DFT-LDA predicts that Ga substituting for Si (site 6 of 7) in NbSi7C8 (space group P3m1) (4.76% Ga) (remark: doubtful) has a mean distance from the doped site to its 4 nearest neighbours of 2.017 Å.
DFT (PBEsol) gives S substituting for As in Ga4SbAs3 (space group P-43m) (16.7% S) (remark: doubtful: the k-mesh, or the interpolation on it, may be too coarse) a mean distance from the doped site to its 4 nearest neighbours of 2.511 Å.
r2SCAN meta-GGA gives a Cl dopant on a Se site (Cl_Se) (next to 1 Mg and 3 Zn) in MgZn2SeTe2 (space group Cm) (x_Cl = 25%) (remark: doubtful: the cells may differ in a second way, such as a distortion that only some of them made, so their differences needn't come from the stated change) a mean distance from the doped site to its 4 nearest neighbours of 3.165 Å and a change in volume per atom of 3.515 %.
r2SCAN meta-GGA predicts that Ga substituting for C in C (space group Ia-3) (1 in 32) (remark: doubtful) has a mean distance from the doped site to its 4 nearest neighbours of 1.874 Å.